{"compound": "tetragonal Pb3GeSe4", "space_group": "#139", "method": "r2SCAN", "electron effective mass [m_e]": 0.17}